Computed values

P on S's site in free-standing monolayer GeS (puckered); rev-vdW-DF2 (remark: such values missed their lab check); transition level above valence band (+1/0): -0.01 eV; transition level below conduction band (+1/0): 1.67 eV; transition level relative to the vacuum level (+1/0): -5.17 eV; transition level above valence band (0/-1): 0.69 eV; transition level below conduction band (0/-1): 0.96 eV; transition level relative to the vacuum level (0/-1): -4.46 eV
gas-phase dissociative ionization e⁻ + GeMe(OH)2 → GeMe(OH) + OH⁺ + 2 e⁻; PBE0-D3(BJ)//ωB97X-D3(BJ) (remark: not checked against measurements); thermochemical threshold energy at 0 K: 15.70 eV